1. gas-phase reaction CoCp(CO)2 + Si(OCH3)(OSiH3)3 → Co(CH3O)(CO)2 + Si(OSiH3)3(cyclo[CHCHCHCHCH]), second reactant: a molecular model of a methoxy group; surface modeled: silica: ωB97X-D3(BJ) length of the first reactant's cobalt–carbon bond undergoing reaction 2.06 Å, Co–C Mayer bond order in the first reactant (reacting bond) 2.08, first reactant's Hirshfeld charge on cobalt 0.00 e, reacting Si-O bond distance in reactant 2 1.62 Å, Mayer bond order (MBO) of the reactive Si–O bond in the second reactant 1.24, Hirshfeld stockholder charge on the Si atom where the second reactant reacts 0.6 e